DFT results

FeCoPt [I4mm]
functional: PET-OMat-S (machine-learned potential)
remark: without LO-TO splitting
highest zone-center phonon: 244 cm⁻¹

B2 FeTi, (001) in-plane biaxial strain of +2.4%
functional: DFT-r2SCAN
mean Fermi velocity: 5.563 10⁵ m/s
energy relative to the unstrained cell: 21.21 meV/atom
mean in-plane stress, positive in tension: 10.62 GPa

Ni3Zr3C [Fd-3m]
functional: DFT-PBE
magnetic moment: 0.00 μB per atom

Sn3Ge7C2 [Cm]
functional: DFT-PBE
remark: doubtful
density of states within about 0.4 eV of the Fermi level: 0.176 states/eV per atom